{"compound": "FePO4", "space_group": "P63mc", "method": "r2SCAN+U", "energy above hull [meV/atom]": 53, "density [g/cm³]": 2.12, "measured": "FePO4 (phase not stated): density = 3.04 g/cm³"}
{"compound": "Ca₈AuGa₂", "space_group": "C2/m, no. 12", "method": "DFT (r2SCAN)", "nearest neighbours (Ca–Ga) [Å]": 3.04, "nearest neighbours (Ca–Au) [Å]": 3.14}
{"compound": "Ba6Lu2W3O18", "space_group": "R-3m", "method": "DFT (r2SCAN)", "shear modulus [GPa]": 63.9, "Young's modulus [GPa]": 163, "Poisson ratio": 0.28, "density [g/cm³]": 7.91, "hydrostatic bulk modulus [GPa]": 122, "universal anisotropy index": 0.23}
{"compound": "BaCaRh₄", "space_group": "F4̄3m, no. 216", "method": "DFT (r2SCAN)", "mean Bader charge (Ba) [e]": 1.07, "mean Bader charge (Ca) [e]": 1.36, "mean Bader charge (Rh) [e]": -0.61}